Simulation summary

DFT-r2SCAN gives tetragonal MgRh5Ti4 (space group P4/mmm) a density of electronic states g(E) within roughly 0.2 eV on either side of the Fermi level of 0.918 states/eV per atom.